crystal; space group; system; method; remark; energy of substitution [eV]
Au2P3; C2/m, monoclinic; Se incorporated on the P sublattice (Se_P) (3-fold site), site fraction 1/18; BLYP; doubtful: it includes the strain energy of another functional's geometry; 1.17
ordered PbS0.4Se0.6; C2/m, monoclinic; Al incorporated on the Pb sublattice (Al_Pb) (next to 3 S and 3 Se), site fraction 1/15; DFT (PBE); -; 0.27
C15 HfW2; -; Zr incorporated on the Hf sublattice (Zr_Hf), site fraction 1/8; DFT (PBE); doubtful: it includes the strain energy of another functional's geometry; 0.06
GeSiCSn; P6_3mc, hexagonal; Ga incorporated on the Ge sublattice (Ga_Ge), site fraction 1/8; MACE-MPA-0 (machine-learned potential); -; 0.31
In5BN4P2; P3m1, trigonal; Ge incorporated on the In sublattice (Ge_In) (site 1 of 5), site fraction 1/15; PET-OMat-S+D3(BJ) (machine-learned potential); -; 0.31
ordered BeAl1.5Ga0.5O4; Pm, monoclinic; Si incorporated on the Al sublattice (Si_Al) (site 2 of 3), site fraction 1/9; DFT (PBE); -; 2.62
MnFe2Co2; Imm2; Ir substituting for Co (next to 3 Co, 5 Fe and 4 Mn), 1 in 14; r2SCAN meta-GGA; doubtful: it includes the strain energy of another functional's geometry; -1.42
AlBAs2; R3m; Zn substituting for B, 1 in 7; DFT (PBE); -; -1.22
stishovite (silicon dioxide); -; Al incorporated on the Si sublattice (Al_Si), site fraction 1/8; r2SCAN+D3(BJ)-ATM; -; 1.16
Pt3NiAl6; P3m1, trigonal; Au incorporated on the Pt sublattice (Au_Pt) (site 2 of 3), site fraction 1/9; DFT (PBEsol); -; 1.34
NaMgBO3; C2/c, monoclinic; Li incorporated on the Na sublattice (Li_Na), site fraction 1/6; SevenNet-l3i5 (machine-learned potential); -; -0.03
cadmium(II) sulfide; R3m, rhombohedral; In incorporated on the Cd sublattice (In_Cd), -0.75% biaxial strain in the (111) plane, 1/16 doping; PBE+D3(BJ); doubtful: it includes the strain energy of another functional's geometry; 0.81
ordered Mg0.5Zn0.5Se; P6_3mc, hexagonal; Na incorporated on the Mg sublattice (Na_Mg), +1.2% biaxial strain in the (0001) plane (indexed on the ordered cell), 1 in 8; DFT (PBE); -; 2.07
ordered SnS0.75Se1.25; Pm, monoclinic; P incorporated on the S sublattice (P_S) (site 1 of 3), site fraction 1/6; PBE+D3(BJ); doubtful; 1.75
Ta5AuS; F-43m, cubic; P incorporated on the S sublattice (P_S), site fraction 1/4; MACE-MPA-0 (machine-learned potential); -; 0.21
ordered In0.5Al0.5P0.5As0.5; R3m, rhombohedral; Zn incorporated on the In sublattice (Zn_In), site fraction 1/7; WC; doubtful: it includes the strain energy of another functional's geometry; 0.84
BaSrTi2O6; Cm; K substituting for Ba, 1 in 4; PET-OMat-S+D3(BJ) (machine-learned potential); -; 3.55
NbMoN2; P-3m1, trigonal; In incorporated on the Mo sublattice (In_Mo), site fraction 1/8; SevenNet-l3i5 (machine-learned potential); -; 0.66
Hf3CN2; P-3m1, trigonal; B incorporated on the C sublattice (B_C), site fraction 1/4; PET-MAD-S 1.6 (machine-learned potential); -; 0.98
zinc-blende GaAs; F-43m; Te substituting for As, 1 in 16; PET-OMat-S (machine-learned potential); -; 0.32
α-titanium; -; substitutional Zr (Zr_Ti), site fraction 1/36; MACE-MPA-0 (machine-learned potential); -; 0.18
PtHgSn; F-43m, cubic; Zn incorporated on the Pt sublattice (Zn_Pt), site fraction 1/8; DFT (PBEsol); -; 0.59
Sn2Ge3Si7; P3m1, trigonal; Sb incorporated on the Sn sublattice (Sb_Sn) (next to 4 Si), site fraction 1/6; PET-OMAD-S (machine-learned potential); -; 0.33
CuZnAl4; I422, tetragonal; Li incorporated on the Cu sublattice (Li_Cu), site fraction 1/4; RPBE; doubtful: it includes the strain energy of another functional's geometry; 0.42
ruthenium oxide; Pa-3, cubic; Cl incorporated on the O sublattice (Cl_O), site fraction 1/16; r2SCAN meta-GGA; -; 2.89
MgCd2Zn3O6; Cm, monoclinic; In incorporated on the Cd sublattice (In_Cd) (site 2 of 2), site fraction 1/6; revPBE+D3(BJ); doubtful: it includes the strain energy of another functional's geometry; -0.83
HfTiSi2; R-3m; Nb substituting for Ti, 1 in 8; DFT (PBEsol); -; 0.43
graphite (carbon); P6_3/mmc, hexagonal; substitutional B (B_C) (site 1 of 2), site fraction 1/36; rev-vdW-DF2; doubtful; 1.02
ZnAl2O4; I41/amd; Hg substituting for Al, 1 in 8; MACE-MPA-0+D3(BJ) (machine-learned potential); -; 9.27
LaYAl2O6; R32, rhombohedral; Sr incorporated on the Y sublattice (Sr_Y), site fraction 1/4; PET-OMat-S (machine-learned potential); -; 2.31
cubic potassium tantalum oxide; -; As incorporated on the O sublattice (As_O), site fraction 1/24; DFT (PBEsol); -; 8.72
WMoS3Te; P3m1; Bi substituting for Te, 1 in 4; optB88-vdW; doubtful: it includes the strain energy of another functional's geometry; 1.31